According to DFT-r2SCAN, the Al₃Fe₂Mn(101) surface [P4/mmm] (5.4 Å film) (remark: doubtful) has a work function of 4.3 eV.
According to r²SCAN+SOC, the NaCl-type indium arsenide(110) surface (12.0 Å film) has a work function of 4.8 eV. As measured, InAs (F-43m) has a work function of 4.9 eV (single crystal, (110) face, cleaved facet).
At the DFT-r2SCAN level, the Ag₄Au₃(001) surface [C2/m] (12.5 Å film) shows a work function of 4.4 eV.
According to optPBE-vdW, the Ga₅Sr(112̄0) surface [P6/mmm] (11.4 Å film) has a work function of 3.5 eV.
At the DFT-PBEsol level, the Mo₅Nb₂Ta(100) surface [I4/mmm] (6.7 Å film) shows a work function of 4.7 eV.
According to HSE12, the AgCuScY(110) surface [F4̄3m] (9.7 Å film) has a work function of 3.5 eV.
At the vdW-DF level, the (100) surface of YTaAl [P4/nmm] (8.1 Å film) shows a work function of 3.0 eV.
According to DFT-r2SCAN, the (0001) surface of Pd3Te2 [R32] (7.9 Å film) has a work function of 5.2 eV.
At the DFT-PBEsol level, the Ge₆HfV₆(101̄1) surface [P6/mmm] (7.8 Å film) shows a work function of 4.5 eV.
At the DFT-HSE06 level, the α-neptunium(001) surface (8.3 Å film) shows a work function of 3.0 eV.
According to DFT-PBEsol, the (11-20) surface of BaCaZn2Ge2 [P-3m1] (6.5 Å film) has a work function of 3.7 eV.
According to DFT-PBEsol, the CoFe₂(110) surface [I4/mmm] (4.0 Å film) has a work function of 4.9 eV.
At the rev-vdW-DF2 level, a (001) film of BaSnBi2 (about 9 Å thick (on the ordered crystal's own axes), with Sb for the outermost Bi) shows a work function of 3.8 eV.
According to DFT-PBEsol, the Pd₆YZn₅(010) surface [Cmmm] (6.2 Å film) has a work function of 4.5 eV.
At the DFT-PBEsol level, the Hf₅NbRu₆(001) surface [Immm] (13.6 Å film) shows a work function of 4.3 eV.
At the DFT-r2SCAN level, the InRuScZr(110) surface [P4mm] (11.4 Å film) shows a work function of 4.2 eV.